DFT-r2SCAN run on indium phosphide (F-43m), decohesion between adjacent (111) planes, cleavage between adjacent In and P planes spaced 2.56 Å apart (remark: on a k-mesh that may miss the band edges) finished: calculated band gap at a rigid opening of 0.15 Å = 0.94 eV, calculated band gap at a rigid opening of 0.3 Å = 0.80 eV, calculated band gap at a rigid opening of 0.45 Å = 0.61 eV, calculated band gap at a rigid opening of 0.6 Å = 0.42 eV, calculated band gap at a rigid opening of 0.8 Å = 0.19 eV, calculated band gap at a rigid opening of 1.05 Å = 0.00 eV
DFT-r2SCAN run on CdSe (F-43m), in shear on (111) along [1-10], other stresses relaxed (remark: on a coarse k-mesh that may miss the band edges) finished: band gap at the r2SCAN maximum stress = 0.61 eV
DFT-r2SCAN run on silica (P3121), decohesion between adjacent (10-10) planes, low quartz, separated between planes spaced 0.61 Å, outermost atoms Si on one surface and O on the other (remark: on a k-mesh that may miss the band edges) finished: calculated band gap at a rigid opening of 1.05 Å = 0.83 eV, calculated band gap at a rigid opening of 1.4 Å = 0.84 eV, calculated band gap at a rigid opening of 1.9 Å = 0.00 eV, calculated band gap at a rigid opening of 2.6 Å = 0.28 eV, calculated band gap at a rigid opening of 3.6 Å = 0.03 eV
DFT-r2SCAN run on hafnium oxide (Pca21), polar orthorhombic structure with a > c > b, pulled along [001], all other stress components relaxed to zero (remark: on a k-mesh that may miss the band edges) finished: calculated energy gap E_g at tensile strain ε = 9.1% = 4.25 eV, calculated energy gap E_g at tensile strain ε = 9.4% = 4.23 eV, calculated energy gap E_g at tensile strain ε = 9.7% = 4.21 eV, calculated energy gap E_g at tensile strain ε = 10% = 4.21 eV
HSE06 on r2SCAN geometries run on aluminum arsenide (F-43m), relaxed [111] tensile loading at a fixed hydrostatic pressure of −2 GPa, stress and strain measured from equilibrium at that pressure (remark: on a coarse k-mesh that may miss the band edges) finished: band gap at the r2SCAN maximum stress = 0.92 eV
HSE06 on r2SCAN geometries run on Ge (Fd-3m), ordered alloy with Zn on 1 of 16 Ge sites, neutral Ge15Zn cell of symmetry F-43m, in tension along [111], other stresses relaxed (remark: on a coarse k-mesh that may miss the band edges) finished: bandgap between the highest occupied and lowest unoccupied states at the maximum of the r2SCAN stress–strain curve (zero if the guest species contributes free carriers) = 0.00 eV
DFT-r2SCAN run on Ga2O3 (C2/m), cleavage on the (111) plane, β-gallia-type structure, axes b < c < a, β = 104°, cut between atomic planes 1.16 Å apart, with O outermost on both sides (remark: on a k-mesh that may miss the band edges) finished: calculated band gap at a rigid opening of 0.15 Å = 2.81 eV, calculated band gap at a rigid opening of 0.3 Å = 2.59 eV, calculated band gap at a rigid opening of 0.45 Å = 2.36 eV, calculated band gap at a rigid opening of 0.6 Å = 2.13 eV, calculated band gap at a rigid opening of 0.8 Å = 1.86 eV, calculated band gap at a rigid opening of 1.05 Å = 1.57 eV
DFT-r2SCAN run on gallium antimonide (F-43m), under (111)[11-2] shear, all other stress components relaxed (remark: on a coarse k-mesh that may miss the band edges) finished: band gap at the r2SCAN maximum stress = 0.00 eV